{"compound": "orthorhombic Ir3InB2", "space_group": "Pmma", "method": "r²SCAN", "permittivity at 633 nm (ε1)": 4.9, "permittivity at 633 nm (ε2)": 13}